Trichloro(cyclopentadienyl)hafnium adsorbed on a full inhibitor layer of acetic acid (bound by AcOH + OH* → C2H3O2* + H2O; 3.4 per nm²), less one molecule per cell, on a-SiO₂ slab with 4.1 surface OH per nm² (1.45 nm² cell) was studied in r2SCAN+rVV10 (remark: not checked against measurements; one patch of a glass that a learned potential made; the slab has a lower form), where its adsorption energy for molecular (undissociated) adsorption, negative if favourable equals -0.94 eV.